{"compound": "tetragonal KMg4SbBi2", "space_group": "P4/mmm, No. 123", "system": "uniaxial strain ε = +1.6% along [001]", "method": "WC", "strain energy per atom [meV per atom]": 0.875, "uniaxial stress (tension positive) [GPa]": 0.551}
{"compound": "GaTaO4", "space_group": "Cmmm", "system": "+2% uniaxial strain along [010]", "method": "LDA", "strain energy per atom [meV per atom]": 3.181, "uniaxial stress (tension positive) [GPa]": 4.627}
{"compound": "rhombohedral ordered Cd0.75Zn0.25Se0.25Te0.75", "space_group": "R3m, No. 160", "system": "(10-10)-plane biaxial strain: -2.25%, cell clamped out of plane", "method": "PBEsol", "strain energy per atom [meV per atom]": 10.79, "mean in-plane stress (negative in compression) [GPa]": -2.597}
{"compound": "tetragonal ordered BaSe0.75Te0.25", "space_group": "I4/mmm, No. 139", "system": "uniaxial strain ε = +1% along [110]", "method": "r2SCAN+D3(BJ)", "strain energy per atom [meV per atom]": 0.534, "uniaxial stress (tension positive) [GPa]": 0.451}
{"compound": "SnGeSe4", "space_group": "C2/m", "system": "+1.5% biaxial strain in the (100) plane, other dimensions held", "method": "r2SCAN+D3(BJ)", "strain energy per atom [meV per atom]": 5.154, "mean in-plane stress (negative in compression) [GPa]": 2.165}
{"compound": "hexagonal GaV2C", "space_group": "P63/mmc, No. 194", "system": "(0001)-plane biaxial strain: +3%, cell clamped out of plane", "method": "SevenNet-0 (machine-learned potential)", "strain energy per atom [meV per atom]": 21.66, "mean in-plane stress (negative in compression) [GPa]": 8.832}
{"compound": "orthorhombic ordered In0.25Ga0.75P0.75As0.25", "space_group": "Amm2, No. 38", "system": "uniaxial strain ε = +1% along [001]", "method": "PBEsol", "strain energy per atom [meV per atom]": 0.554, "uniaxial stress (tension positive) [GPa]": 0.815}
{"compound": "cubic silicon", "space_group": "Ia-3, No. 206", "system": "+1% (111) biaxial strain", "method": "vdW-DF2", "strain energy per atom [meV per atom]": 2.107, "mean in-plane stress (negative in compression) [GPa]": 1.614}